## Si2AsH4 [#148]
r²SCAN results
formation energy: -0.01 eV/atom

## NaAl2O2N [#194]
r²SCAN results
formation energy: -2.33 eV/atom

## Ba8Ni3Ta4O24 [#166]
r2SCAN+U results
formation energy: -2.80 eV/atom

## Ca3ZnO4 [#10]
r²SCAN results
formation energy: -2.76 eV/atom